Computed values

| crystal | space group | system | theory | remark | result |
|---|---|---|---|---|---|
| HF + Ge(OH)(GeH3)(SiH3)2 reaction yielding GeH4 + GeF(OH)(SiH3)2 in water | - | 1 M undissociated species in pure water, implicit solvent only | r²SCAN-D4/SMD//B3LYP-D4 | checked against only a few measurements; the continuum hydrates HF too weakly | Gibbs energy of reaction at 25 °C -39.2 kJ/mol |
| clean (001) face of TiSi2 in the C54 structure | - | F atom (bonded to C; F-C 1.34 Å; one of 2 alike) of intact adsorbed hexafluoroacetylacetone (enol), at a coverage of 0.64/nm² | r²SCAN ΔSCF on r²SCAN+rVV10 geometries | its lab check passed, but had no case like this; the thin slab distorts; the surface is metastable, as it has a lower form | core-level F 1s binding energy (from the Fermi level, calibrated to one measured line) 688.83 eV |
| I substituting for one Si atom at a depth of 4.2 Å in Si-terminated TaSi2(10-12) | - | - | BEEF-vdW on rescaled rev-vdW-DF2 geometries | the same calculation in rev-vdW-DF2 missed its lab check on pure metals | substitution energy (I taken from gaseous HI minus ½ H2, Si returned to solid Si) 4.03 eV |
| the reaction Ru(PhEt)* → Ru(cyclo[C(CHCH3)CHCHCHCHCH])* + H* on Ru(0001) | - | PhEt: ethylbenzene | rev-vdW-DF2 | this method puts whole depositions too far uphill | reaction energy (each species adsorbed separately) -0.55 eV |
| Al in place of Hf paired with a vacancy of O at the 180° domain wall on (100) in polar orthorhombic (Pca21) Hf0.5Zr0.5O2 | - | with the tetragonal pattern reversed and the polar layers in register, cations ordered in planes that alternate along c, charge +1, defect at (0, 0, 0) and (0.25, -0.25, 0.25) of the non-polar parent's cell, 3-fold O site, one defect per 51 Å² of wall | HSE06 on r²SCAN+rVV10 geometries | not checked against measurements; the defect changes its form as the wall passes; uncorrected for its images' field, which can attract the wall | size of its energy difference between the two domains 0.012 eV |
| gas-phase dissociative ionization e⁻ + RhCp(CO)(OH2) → RhCp(CO) + H2O⁺ + 2 e⁻ | - | - | B2GP-PLYP-D3(BJ)//ωB97X-D3(BJ) | not checked against measurements; a ground state's spin is unsure | thermochemical threshold energy at 0 K 13.27 eV |
| F on O's site in amorphous InGaZnO4 (cooled at 270 K/ps) | - | charge -1, as a fluoride ion, with two electrons trapped near it, with F bonded to Ga at 1.95 Å, Zn at 2.25 Å, In at 2.29 Å | r2SCAN | a learned potential made the glass; in a larger cell the conduction band may take its electrons | highest harmonic wavenumber of the defect's atoms, with the host held 372 cm-1; Bader charge of that F -0.79 e |
| (0001)-oriented β-Si3N4 with surface concentrations of 6.0 × 10¹⁴ NH2/cm² and 6.0 × 10¹⁴ NH/cm² | - | Si atom (in C2H6ClSi; bonded to 2 C and Cl, and to N of the surface) of the adsorbed product of the step N-H* + SiMe3Cl → N-SiMe2Cl* + CH4, at a coverage of 0.67/nm² | PBEsol ΔSCF on r²SCAN+rVV10 geometries | its lab check passed, but had no case like this; the product may have lower forms | core-level Si 2p3/2 binding energy (from the vacuum level of the adsorbate-free surface, calibrated to one measured line) 105.40 eV; core-level Si 2p3/2 binding-energy shift (relative to the substrate's own line) 0.85 eV |
| AlN | No. 186 | ordered alloy with Ga substituting for 1 of 8 Al atoms, WZ structure, P3m1 Al7GaN8 cell, charge state q = 0, (10-10)[-12-10] shear loading, other σ_ij = 0 | HSE06 on r²SCAN geometries | on a coarse k-mesh that may miss the band edges | band gap (from the highest filled to the lowest empty level, so zero if the guest adds carriers, at r2SCAN's highest stress) 4.25 eV |
| OSG network (SiCOH) of composition Si22C22O33H66 with as many CH3 groups as silicon atoms | - | one Ne atom, at the bottleneck in one periodic cell, closest contact 2.37 Å between Ne of the gas and H of the glass, opening centred 1.44 Å from the nearest atom of the undisturbed structure | transition-state theory on r²SCAN+rVV10 | not checked against measurements; the glass is a bond-switching model; uncertain by an order of magnitude or more; a real film may be far more permeable | log10 of the permeability in mol/(m s Pa) (that cell's, dilute gas, 25 °C) -16.7; log10 of the permeability in mol/(m s Pa) (that cell's, dilute gas, 200 °C) -15.5; log10 of the permeability in mol/(m s Pa) (that cell's, dilute gas, 400 °C) -14.9 |
| wurtzite AlN with B on 16.7% of the cation sites | - | (0001) film at +3% biaxial strain, one quasi-random Al40B8N48 cell, uniform polarization reversal through the layered hexagonal structure | PBEsol | not checked against measurements | switching barrier 240.5 meV per formula unit; energy of the reversed state relative to the start, with the dopants left in place 1.1 meV per formula unit |
| SiH(CO)⁺ + H dissociation pathway of isolated SiH2(CO)⁺ | - | - | ωB97M-V//ωB97X-D3(BJ) | not checked against measurements | dissociation energy at 0 K 2.45 eV |
| an O vacancy holding one H in amorphous In-Ga-Zn oxide (In:Ga:Zn = 1:1:4) | - | 18 sampled sites that can trap electrons, Fermi level at the conduction band minimum | DD-PBE0 | a learned potential made the glass; not checked against measurements | share of sites whose stable charge is +1 94 %; share of sites whose stable charge is -1 6 % |
| monoclinic HfO2(010) between TiN(001) electrodes | - | O atom (bonded to 3 Hf at 2.06 to 2.16 Å; 4.4 Å into the monoclinic HfO2(010) from the electrode's outer plane) in a stack | r²SCAN ΔSCF | atoms' shifts narrowly missed their lab check; one small model of the interface; the stack has a lower, rebuilt form; the shift's zero is unsure by a few tenths of an eV | core-level O 1s binding-energy shift (relative to the mean line 3 to 5.5 Å from the metal in the monoclinic HfO2(010)) 0.12 eV |
| a free-standing (-111) film of 6 cation layers cut from monoclinic (P21/c) ZrO2 | - | bare, doped with 2 Gd for Zr and 1 O vacancy per 44 Å² cell, dopants in the second cation layer | r²SCAN+rVV10 | not checked against measurements; the k-mesh can miss a band edge; 4f levels left out | ionisation energy (face near the dopants) 6.36 eV; ionisation energy (far face) 6.43 eV; electron affinity (face near the dopants) 2.75 eV; electron affinity (far face) 2.82 eV; calculated band gap (counting any surface states) 3.6 eV |
| W(110) (clean surface) | - | tetrakis(dimethylamido)hafnium adsorbed on a full inhibitor layer of ethanol (bound by EtOH → C2H5O* + ½ H2; 6.7 per nm²), 1.48 nm² slab cell, gas phase at 10 Pa | transition-state theory on rev-vdW-DF2//r²SCAN+rVV10 | not checked against measurements; with estimated vibrations | log10 of the equilibrium fractional coverage by the intact molecule, ignoring reactions (250 °C) -10.2 |
| Cu | Fm-3m | in shear on (001) along [100], other stresses relaxed | r2SCAN | - | true shear stress (at 12.2% shear strain) 6.92 GPa |
| the first transition state in the aqueous cleavage of the Ga-As bond of Ga(OH)2(H2O)-AsH2 (a cluster model of GaAs) by water | - | 1 further explicit water, in pure water, hydrolysis; at this point: 3 H transfers | B3LYP-D4/C-PCM | - | Ga-As distance (bond to the leaving group) 2.453 Å; magnitude of the imaginary frequency 1114 cm-1 |
| a-SiO2 (4.1 OH/nm²) | - | etch step (*O)Si(OH)3 + H2O(g) → *OH + Si(OH)4(g) (H2O breaking the last Si-O back bond; once the site has reacted with 2 H2O), four-coordinate Si site, Si-O = 1.61/1.61/1.63/1.65 Å in the initial state, 1.63 Å bond dissociates, 1.45 nm² periodic cell | HSE06-D3(BJ)//r²SCAN+rVV10 | not checked against measurements; one patch of a glass that a learned potential made; one site of one small amorphous model; the surface is metastable, as it has a lower form | adsorption energy before reaction (negative if bound) -0.67 eV; reaction energy (from the separated reactants to the separated products) 0.98 eV; reaction energy (from the separated reactants to the separated products, at the best site found) 0.75 eV; reaction energy (from the separated reactants to the adsorbed products, before desorption) -0.44 eV |
| Al | No. 225 | suspended (100)-oriented film, 1.2 nm in thickness,, conduction along [001] at 300 K, 6 atomic planes thick | RPBE on rescaled r²SCAN geometries | not checked against measurements | ballistic conductance per width (Fermi level shifted by -0.2 eV) 21.0 G₀/nm; ballistic conductance per width (Fermi level shifted by -0.1 eV) 21.7 G₀/nm; ballistic conductance per width (Fermi level shifted by +0.1 eV) 23.2 G₀/nm; ballistic conductance per width (Fermi level shifted by +0.2 eV) 23.7 G₀/nm |
| B4 ZnO | - | fluorine-copper pair (F_O–Cu_Zn), lowest formation energy configuration for each q | r2SCAN | not checked against measurements | lowest principal value of the elastic dipole (positive if it expands the crystal) (charge +1, Fermi level at the valence band top) 2.5 eV; middle principal value of the elastic dipole (positive if it expands the crystal) (charge +1, Fermi level at the valence band top) 6.3 eV; highest principal value of the elastic dipole (positive if it expands the crystal) (charge +1, Fermi level at the valence band top) 7.4 eV |
| a-Al2O3 (7.2 OH/nm²) | - | C atom (in a molecule with no bond to the surface; bonded to H, C and S; one of 2 alike) of intact adsorbed thiophene, at a coverage of 0.90/nm² | HSE06 ΔSCF on r²SCAN+rVV10 geometries | not checked against measurements; one small patch, and a learned potential made the glass; the surface is metastable, as it has a lower form; a bond of the surface opens | core-level C 1s binding-energy shift (relative to C bonded to H, C and S in gaseous thiophene) -0.83 eV |
| clean GaAs(110) slab | - | surface Ga atom (bonded to 3 As, and to Cl of the adsorbate; 0.5 Å below the adsorbate-free surface's top heavy atom) beside intact adsorbed HfCl4, at a coverage of 0.74/nm² | r²SCAN ΔSCF on r²SCAN+rVV10 geometries | its lab check passed, but had no case like this | core-level Ga 2p3/2 binding-energy shift (relative to the substrate's own line) 0.22 eV; initial-state part of the Ga 2p3/2 shift (relative to the substrate's own line) -0.03 eV; final-state (screening) part of the Ga 2p3/2 shift (relative to the substrate's own line) 0.25 eV |
| Si4O5N2 on (001)-oriented Si | - | Si dangling bond (backed by three Si, a model of the Pb1 centre) near the interface, 1.0 Å into the Si from interface 2, total charge 0, reaction: Si• + H2 → Si-H + H | HISS | one path at one site in one model; the released atom ends up bonded, not free; the same calculation in HSE06 missed its lab check | energy of the initial state relative to the neutral dangling bond alone and H2 in the gas 0.38 eV; energy of the transition state relative to the neutral dangling bond alone and H2 in the gas 1.47 eV; energy of the final state relative to the neutral dangling bond alone and H2 in the gas 0.87 eV; reaction energy from separated reactants to separated products 1.12 eV |